Computed values

Task: estimate the r2SCAN-D4//PBE0-D3(BJ) result for the gas-phase reaction SiBr4 + H2O → SiBr3(OH) + HBr (remark: not checked against measurements; the barrier from the reactants' complex may be much higher).
Answer: single-step enthalpy of the transition state relative to separated reactants at 298 K 68.9 kJ/mol

Q: What does r2SCAN+rVV10 give for free-standing TiO2 in the rutile structure (P42/mnm, (110) slab, thickness = 4 cation layers) (2×1 surface unit cell, area 38 Å², H2O adsorbed on both sides, 5 on each) (remark: not checked against measurements)?
A: The mean bond length in cation plane 1 from each surface, averaged over both sides is 1.947 Å and the mean bond length in cation plane 2 from each surface, averaged over both sides is 1.952 Å.